First-principles data

r2SCAN+rVV10//rev-vdW-DF2 predicts that the reaction Ru(PhEt)(chd)* + O* → Ru(cyclo[C(CH2CH2)CHCHCHCHCH])(chd)* + OH* on Ru(10-15) precovered with 5.9 O per nm² (1.69 nm² cell, PhEt: ethylbenzene, chd: 1,3-cyclohexadiene) (remark: the same calculation in rev-vdW-DF2 missed its lab check on clean surfaces' barriers; the barrier may be far too high, as the path may not begin at the reactant's lowest pose; the layer rearranges into a higher form than its reference, and a lower one may exist; the search may have missed a lower arrangement of the layer; the clean surface was searched harder than the layer; the clean surface's cell may differ in width) has an energy of the transition state less that on the clean surface, both relative to the gas of 3.89 eV.